Crystal & Symmetry & Case & Theory & Remark & Result \\
\hline
Rb2K2Sr3CaBi4 & Fmm2, orthorhombic & fixed Rb2K2Sr3CaSb4 cell & GGA-PBEsol & - & calculated E_gap 0.78 eV \\
Sn5C4Ge & I-4, tetragonal & - & r²SCAN & - & formation energy 0.69 eV per atom \\
Sr2Ru4Ge2AsP & Amm2, orthorhombic & biaxially strained by +2% in the (100) plane, cell otherwise fixed & GGA-PBEsol & doubtful & density of states within about 0.2 eV of the Fermi energy 0.447 states/eV per atom \\
KGa2F7 & Cmmm, orthorhombic & - & HSE & - & calculated E_gap 6.55 eV \\
WV3S6Te2 & P3m1, trigonal & - & PBEsol+SOC & - & density of states within about 0.4 eV of the Fermi energy 0.446 states/eV per atom; largest atomic spin magnetic moment 0.788 Bohr magnetons; maximum absolute m_orb over all atomic sites 0.003 Bohr magnetons \\
Rb2NaAgTiS4 & C222 & on the lattice of Rb2NaAgTiSe4 & HSE & - & calculated E_gap 2.94 eV \\
Mg5CdS2Se2Te2 & P1, triclinic & - & DFT-LDA & - & formation energy -1.07 eV per atom \\
YCuAl5 & P4/mmm, tetragonal & - & GGA-PBEsol & - & single-crystal elastic constant C33 164.3 GPa; single-crystal elastic constant C44 33.42 GPa; Hill-averaged Poisson ratio 0.264; polycrystalline P-wave velocity 6.186 km s⁻¹; speed of sound (shear waves, polycrystal) 3.505 km s⁻¹; elastic Debye temperature θD 446.9 K \\
HfTiMoCu & P4mm, tetragonal & fixed HfTiMoPd cell & DFT-LDA & - & density of states within about 0.2 eV of the Fermi energy 0.961 states/eV per atom; average vF 3.375 10⁵ m/s \\
ScNb2B6 & P6/mmm, hexagonal & - & GGA-PBEsol & - & density of states within about 0.2 eV of the Fermi energy 0.207 states/eV per atom; Hill-averaged shear modulus GH 238.3 GPa; E_Hill 553.0 GPa; single-crystal elastic constant C11 610.5 GPa; single-crystal elastic constant C12 85.99 GPa; single-crystal elastic constant C13 151.4 GPa \\
NaAlSiO4 & I-4, tetragonal & - & SCAN+rVV10 & - & me* 0.48 m₀ \\
PbB2HfSe6 & R-3, rhombohedral & - & r²SCAN & - & length of lattice vector a 6.489 Å; unit-cell edge length c 20.81 Å; ρ_calc 5.784 g/cc; nearest-neighbor distance averaged over all atoms 2.134 Å; avg. distance from B to its 3 NNs 1.950 Å \\